GGA-PBEsol run on tetragonal Ta3Tl [P4/mmm, tetragonal], external pressure of 1.5 GPa finished: D(E) averaged from about 0.2 eV below to about 0.2 eV above EF = 0.517 states/eV per atom, average vF = 3.770 10⁵ m/s
r²SCAN run on tetragonal Rb2CdF2I2 [I4/mmm, tetragonal], ε_biax = -1.5% in the (001) plane finished: strain-induced change in total energy = 2.789 meV per atom, average in-plane normal stress (+ tensile, − compressive) = -1.063 GPa
GGA-PBEsol run on NaAgCdSnS4 [I-4], on the lattice of NaAgZnSnS4 (remark: without LO-TO splitting) finished: top zone-centre optical mode = 368 cm-1
r2SCAN+rVV10 run on ZnMoN2 [P63mc], +3% biaxial strain in the (10-10) plane, other dimensions held finished: D(E) averaged from about 0.2 eV below to about 0.2 eV above EF = 0.035 states/eV per atom, strain-induced change in total energy = 36.79 meV per atom, average in-plane normal stress (+ tensile, − compressive) = 17.38 GPa
r²SCAN run on PbSnSSe [R3m], -0.8% uniaxial strain along [1-100] finished: a-axis length = 4.215 Å, lattice parameter c = 41.95 Å, ρ = 6.706 g/cm3, ⟨dNN⟩ = 2.859 Å, minimum first-shell coordination distance d_min of S = 2.749 Å, maximum distance from S to its first-shell neighbors = 3.144 Å
GGA-PBEsol run on tetragonal Mg2Cd3S5 [I-4m2, tetragonal] finished: computed direct band gap = 1.768 eV
PET-OMat-S+D3(BJ) (machine-learned potential) run on trigonal CdHg3Zn4S8 [P3m1, trigonal] finished: elastic modulus C44 = 19.49 GPa, Poisson's ratio (Hill) = 0.347, speed of sound (longitudinal, polycrystalline) = 4.032 km/s, speed of sound (shear waves, polycrystal) = 1.952 km/s, θD from elastic constants = 231.6 K
SevenNet-l3i5 (machine-learned potential) run on monoclinic CsAgAlF6 [C2, monoclinic] (remark: doubtful) finished: bulk modulus = 31 GPa
r²SCAN run on hexagonal Sc7Ti [P-6m2, hexagonal] finished: speed of sound (longitudinal, polycrystalline) = 5.639 km/s, speed of sound (shear waves, polycrystal) = 3.100 km/s, θD from elastic constants = 357.7 K
GGA-PBEsol run on tetragonal BeCl2 (beryllium chloride) [I-42d, tetragonal] (remark: without LO-TO splitting) finished: top zone-centre optical mode = 589 cm-1
HSE run on tetragonal Au2InBS4 [I-4, tetragonal] finished: ρ = 6.780 g/cm3, ⟨dNN⟩ = 2.152 Å, a-axis length = 5.535 Å, lattice parameter c = 10.36 Å, mean bond length between the Au site and its 4 nearest neighbours = 2.527 Å
GGA-PBEsol run on monoclinic Na2In2OSe3 [C2, monoclinic] (remark: without LO-TO splitting) finished: top zone-centre optical mode = 514 cm-1
r2SCAN+D3(BJ) run on lithium niobate-type magnesium metatitanate, ε_biax = -1% in the (10-10) plane finished: average high-frequency dielectric constant = 4.725, long-wavelength index of refraction (isotropic average) = 2.174 [lab value: unstrained MgTiO3 (geikielite (hexagonal), R-3): refractive index = 2.19 (mean index)]
HSE run on monoclinic MgLaCuP2 [Cm, monoclinic] finished: a-axis length = 7.208 Å, b-axis length = 4.163 Å, lattice parameter c = 6.900 Å, ρ = 4.631 g/cm3, ⟨dNN⟩ = 2.589 Å, average distance from Cu to its 4 nearest neighbors = 2.542 Å
GGA-PBEsol run on orthorhombic InAl2P2N [Imm2, orthorhombic] (remark: without LO-TO splitting) finished: top zone-centre optical mode = 709 cm-1
Stillinger-Weber (force field) run on Zn5S2SeTe2 [R3m], +1.5% uniaxial strain along [1-100], other dimensions held finished: lowest q = 0 optical phonon frequency ν_opt (minus sign if imaginary) = 41.26 cm-1
GGA-PBEsol run on orthorhombic Al3Ni2 [Immm, orthorhombic] finished: D(E) averaged from about 0.2 eV below to about 0.2 eV above EF = 0.427 states/eV per atom
MACE-MPA-0 (machine-learned potential) run on orthorhombic Ta2Ti2Ir3Rh [Fmmm, orthorhombic] finished: formation energy = -0.7 eV per atom
HISS run on monoclinic CdSiGeO5 [C2/c, monoclinic] finished: volume per atom = 10 Å³ per atom
HSE run on cubic KAg3ZrSe4 [P-43m, cubic] (remark: doubtful: it includes the strain energy of another functional's geometry) finished: formation energy = -0.9 eV per atom
GGA-PBEsol run on Cd2ZrO4 [Imma], on the lattice of Mg2ZrO4 finished: lowest q = 0 optical phonon frequency ν_opt (minus sign if imaginary) = -73.67 cm-1, average high-frequency dielectric constant = 4.806, long-wavelength index of refraction (isotropic average) = 2.192
HSE run on BaYNi2Si2 [P4mm] (remark: doubtful: it relaxed to a cell whose proportions differ from the given one's by over 8%) finished: elastic modulus C33 = 15.41 GPa, elastic modulus C44 = 23.60 GPa, Poisson's ratio (Hill) = 0.210, speed of sound (longitudinal, polycrystalline) = 3.350 km/s, speed of sound (shear waves, polycrystal) = 2.029 km/s, θD from elastic constants = 238.2 K
PET-MAD-S 1.6 (machine-learned potential) run on ScAl5N6 [P-4m2], -1.6% biaxial strain in the (110) plane finished: volume per atom = 11 Å³ per atom
HSE run on InGa2P3 [C2221] finished: computed direct band gap = 2.123 eV